Computed values

When the oxidation of the Si–Si bond in the silicon cluster model Si(OH)3–SiH(SiH3)2 by aqueous peracetic acid (multistep oxidation in 1 M etchant with 3 extra explicit solvent waters) is calculated with r2SCAN-D4/SMD//B3LYP-D4 (remark: this method missed its lab check), the maximum Gibbs energy rise from the reactants or any minimum to a later transition state at 25 °C is 58.8 kJ mol⁻¹ and the log10 of the Eyring rate constant per bond (s⁻¹) at 25 °C and 1 M etchant is 2.5.